Calculated properties

We ran hybrid DFT (HSE06) on a C_Si-S_O pair in alpha-quartz SiO2 (P3221) (charge +1, spin 1/2, about C1 symmetry, nucleus: O with 2 Si at 1.61 to 1.62 Å, 2.96 Å from the atom with the most spin) and found that its isotropic part of the ¹⁷O hyperfine tensor is -1.55 MHz, its anisotropic ¹⁷O hyperfine coupling constant b (A∥ = a + 2b) is -3.79 MHz, its oxygen-17 quadrupole coupling constant (QCC) is -5.11 MHz, its nuclear quadrupole coupling asymmetry η is 0.23, its spin density integrated over the atom's Voronoi cell is 0.021 electrons and its p-projected spin magnetization within the atom's PAW sphere is 0.017 electrons.